Computed values

r2SCAN (on a learned potential's structures, which DFT didn't relax again where its forces were small, with any size correction from that potential's own relaxations) predicts that Li2Zn2(CO3)3 (C2) (ion: Li, by: vacancy, directions: 1) has a Li vacancy migration barrier of 0.14 eV.